[GGA-PBEsol] LaRu2Cd2B (P4/mmm, No. 123), Ru-site Ir, 1 in every 8 substituted: substitution energy = -0.72 eV
[PBE+D3(BJ)] Ga2NP(11-20) surface (R3m, No. 160), thickness t = 7.1 Å: electron affinity = 4.35 eV
[GGA-PBE] TaNb2W4Al (P4/mmm): density of states within about 0.4 eV of the Fermi level = 0.869 states/eV per atom
[LDA] ordered In0.5Ga0.5Bi (P-4m2, No. 115), Ga-site Sn, 25% Sn-doped: lattice constant a = 4.779 Å, lattice constant c = 4.805 Å, mean distance from the doped site to its 8 nearest neighbours = 3.269 Å, change in volume per atom = 2.448 %